- tetragonal Ca3MgTe4(110) (P4/mmm), outermost layer Ca3MgTe4, subsurface Ca3MgTe4: r2SCAN+rVV10 half the trace of the surface stress tensor (tensile positive) 0.7 N/m
- Ta6SnSb (Pm-3), (100) surface, ending in half a plane of Ta2Sb over Ta: r²SCAN half the trace of the surface stress tensor (tensile positive) 1.4 N/m
- sylvanite AgAuTe4(010), outermost layer Ag, subsurface 2 Te: r2SCAN+rVV10 half the trace of the surface stress tensor (tensile positive) 0.0 N/m
- trigonal ordered ZnTe0.8Se0.2(11-20) (P3m1), outermost layer Zn5Te4Se, subsurface Zn5Te4Se: r2SCAN+rVV10 half the trace of the surface stress tensor (tensile positive) 0.3 N/m
- Magnéli phase Ti6O11(010), outermost layer O, subsurface TiO: r2SCAN+U half the trace of the surface stress tensor (tensile positive) -0.2 N/m
- tetragonal Y2Sc4Ge3O2(101) (I4/mmm), outermost layer ScO, subsurface Y: r²SCAN half the trace of the surface stress tensor (tensile positive) 1.7 N/m
- monoclinic ScGaO3(100) (C2/c), outermost layer Ga, subsurface O: r²SCAN half the trace of the surface stress tensor (tensile positive) -2.9 N/m
- tetragonal MgZrNi2Bi2(110) (I-42d), outermost layer MgZrNi2Bi2, subsurface MgZrNi2Bi2: r²SCAN half the trace of the surface stress tensor (tensile positive) 1.4 N/m
- Sc3MgIn4 (I4/mmm), (101) surface, ending in half a plane of Mg over In: r²SCAN half the trace of the surface stress tensor (tensile positive) 1.5 N/m
- tetragonal ErPt2Si2(103) (I4/mmm), outermost layer Pt, subsurface Si: r²SCAN half the trace of the surface stress tensor (tensile positive) 1.6 N/m
- LaFe2Si2 (I4/mmm), (101) surface, ending in Si over Fe: r²SCAN half the trace of the surface stress tensor (tensile positive) 0.1 N/m
- orthorhombic Zr2Se(010) (Pnnm), outermost layer Se (out of ZrSe), subsurface Zr, Zr (out of ZrSe), Se, Zr, Zr2Se, Zr, Zr, Zr2Se, Zr, Se, ZrSe, Zr, Zr, ZrSe and Se: r²SCAN half the trace of the surface stress tensor (tensile positive) 0.7 N/m
- tetragonal MnTi2O4(110) (I41/a), outermost layer a half layer of Mn, subsurface O: r2SCAN+U half the trace of the surface stress tensor (tensile positive) 0.9 N/m
- orthorhombic GdNiGe3(010) (Cmmm), outermost layer 2 Ge, subsurface Ni: r²SCAN half the trace of the surface stress tensor (tensile positive) 1.4 N/m
- hexagonal MnCu4In(10-10) (P63mc), outermost layer MnCuIn, subsurface 2 Cu: r²SCAN half the trace of the surface stress tensor (tensile positive) 1.6 N/m
- cubic La4Os6O19(100) (I23), outermost layer 2 O, subsurface O: r²SCAN half the trace of the surface stress tensor (tensile positive) -0.5 N/m
- rhombohedral Cu2Cr3GeS8(0001) (R-3m), outermost layer a half layer of Ge, subsurface Cu: r²SCAN half the trace of the surface stress tensor (tensile positive) 0.0 N/m
- orthorhombic MnNiGe (Pnma), (001) surface, ending in Mn over Ge: r²SCAN half the trace of the surface stress tensor (tensile positive) 1.7 N/m
- orthorhombic Y5Si4(100) (Pnma), outermost layer Si, subsurface 2 Y: r²SCAN half the trace of the surface stress tensor (tensile positive) 0.8 N/m
- monoclinic In3SbS6(101) (P21/m), outermost layer a half layer of Sb, subsurface 3 S: r2SCAN+rVV10 half the trace of the surface stress tensor (tensile positive) 0.2 N/m
- triclinic Ag2W2O7(100) (P-1), outermost layer O, subsurface O and O: r²SCAN half the trace of the surface stress tensor (tensile positive) 0.6 N/m
- orthorhombic Y2Ni2Sn(011) (Immm), outermost layer YNi, subsurface Sn: r²SCAN half the trace of the surface stress tensor (tensile positive) 0.9 N/m
- Sr2GeN2 (P42/mbc), (001) surface, ending in Sr2GeN2 over Sr2GeN2: r²SCAN half the trace of the surface stress tensor (tensile positive) 1.1 N/m
- C15 CaPd2(111), outermost layer a half layer of Pd, subsurface Ca: r²SCAN half the trace of the surface stress tensor (tensile positive) 2.0 N/m